AlNbO₃ (C2/m, #12) by DFT (r2SCAN) -> crystallographic density D_x 5.03 g cm⁻³, E_hull (compound itself excluded from the hull) 61 meV per atom, atomisation energy per atom 6.60 eV per atom
ordered Hg₀.₈Zn₀.₂ (I4/mmm, #139) by vdW-DF-cx -> crystallographic density D_x 13.11 g cm⁻³, E_hull (compound itself excluded from the hull) 74 meV per atom, DOS(E_F) 0.29 per eV per atom
V₁₂Al₃C₈ (P6₃/mcm, #193) by DFT (r2SCAN) -> crystallographic density D_x 5.28 g cm⁻³, E_hull (compound itself excluded from the hull) -12 meV per atom, atomisation energy per atom 6.19 eV per atom, DOS(E_F) 0.45 per eV per atom
VO (P6₃/mmc, #194) by DFT (r2SCAN) -> crystallographic density D_x 5.74 g cm⁻³, E_hull (compound itself excluded from the hull) 46 meV per atom, atomisation energy per atom 5.97 eV per atom [measured: VO (Fm-3m): cohesive energy 1195 kJ/mol (heats of formation); VO (rock-salt, Fm-3m): density 5.758 g/cm³ (287 K)]
Zr₃Zn (Pm3̄m, #221) by DFT (PBEsol) -> crystallographic density D_x 7.14 g cm⁻³, E_hull (compound itself excluded from the hull) -5 meV per atom, DOS(E_F) 0.77 per eV per atom
MgIn₄P₄Te (Imm2, #44) by r2SCAN+rVV10 -> crystallographic density D_x 4.54 g cm⁻³, E_hull (compound itself excluded from the hull) 35 meV per atom, atomisation energy per atom 3.36 eV per atom
In₃SnO₆ (R3, #146) by DFT (r2SCAN) -> crystallographic density D_x 7.11 g cm⁻³, E_hull (compound itself excluded from the hull) 114 meV per atom, atomisation energy per atom 4.45 eV per atom, DOS(E_F) 0.09 per eV per atom
TiSnS₄ (P3̄m1, #164) by r2SCAN+rVV10 -> crystallographic density D_x 3.83 g cm⁻³, E_hull (compound itself excluded from the hull) 29 meV per atom, atomisation energy per atom 4.44 eV per atom
NaCaNb₂O₆ (Pmn2₁, #31) by DFT (r2SCAN) -> crystallographic density D_x 4.78 g cm⁻³, E_hull (compound itself excluded from the hull) 5 meV per atom, atomisation energy per atom 6.24 eV per atom, DOS(E_F) 0.21 per eV per atom
Nb₆InSn (Pm3̄, #200) by DFT (r2SCAN) -> crystallographic density D_x 8.79 g cm⁻³, E_hull (compound itself excluded from the hull) 20 meV per atom, atomisation energy per atom 5.67 eV per atom, DOS(E_F) 1.49 per eV per atom
delafossite CuRhO₂ (R3̄m, #166) by r2SCAN+U -> crystallographic density D_x 7.02 g cm⁻³, E_hull (compound itself excluded from the hull) -50 meV per atom
CdZn₂Ge₃As₂P₄ (Fdd2, #43) by DFT (r2SCAN) -> crystallographic density D_x 4.72 g cm⁻³, E_hull (compound itself excluded from the hull) 24 meV per atom, atomisation energy per atom 3.13 eV per atom
tetragonal In₂S₃ by hybrid DFT (HSE06) -> crystallographic density D_x 4.51 g cm⁻³, E_hull (compound itself excluded from the hull) -40 meV per atom [measured: density 4.613 g/cm³ (β, single crystal)]
Th3N2 (P-3m1) by DFT (r2SCAN) -> crystallographic density D_x 11.72 g cm⁻³, atomisation energy per atom 6.81 eV per atom, DOS(E_F) 0.709 per eV per atom
BaAlN (P4/nmm, #129) by vdW-DF3-opt2 -> crystallographic density D_x 4.61 g cm⁻³, E_hull (compound itself excluded from the hull) 396 meV per atom, DOS(E_F) 0.39 per eV per atom
Sc3TaO7 (Cm) by DFT (r2SCAN) -> crystallographic density D_x 4.94 g cm⁻³, E_hull (compound itself excluded from the hull) 87 meV per atom, atomisation energy per atom 7.19 eV per atom
BiAs (Pnma, #62) by DFT (r2SCAN) -> crystallographic density D_x 8.11 g cm⁻³, E_hull (compound itself excluded from the hull) 38 meV per atom, atomisation energy per atom 2.57 eV per atom
TmHO (Pnma, #62) by DFT (r2SCAN) -> crystallographic density D_x 8.79 g cm⁻³, E_hull (compound itself excluded from the hull) 5 meV per atom
Hg₃TaW₂S₆ (Pmc2₁, #26) by r2SCAN+rVV10 -> crystallographic density D_x 9.03 g cm⁻³, E_hull (compound itself excluded from the hull) -10 meV per atom, atomisation energy per atom 4.59 eV per atom, DOS(E_F) 0.17 per eV per atom
Al₇Sb₉ (P3m1, #156), no spin by r2SCAN+rVV10 -> crystallographic density D_x 4.53 g cm⁻³, atomisation energy per atom 3.39 eV per atom
Mg2NiO3 (P-3m1) by DFT (r2SCAN) -> crystallographic density D_x 4.67 g cm⁻³, E_hull (compound itself excluded from the hull) 20 meV per atom, atomisation energy per atom 5.13 eV per atom
Ca₂(O₂)F₂ (P3̄m1, #164) by r2SCAN+rVV10 -> crystallographic density D_x 3.08 g cm⁻³, E_hull (compound itself excluded from the hull) 100 meV per atom, atomisation energy per atom 5.14 eV per atom
chalcopyrite CuAlS₂ (I4̄2d, #122) by DFT (r2SCAN) -> crystallographic density D_x 3.49 g cm⁻³, E_hull (compound itself excluded from the hull) -63 meV per atom [measured: density 3.47 g/cm³ (chalcopyrite)]
Pb₃ZnO₄ (P4̄3n, #218) by DFT (r2SCAN) -> crystallographic density D_x 9.25 g cm⁻³, E_hull (compound itself excluded from the hull) 305 meV per atom, DOS(E_F) 0.04 per eV per atom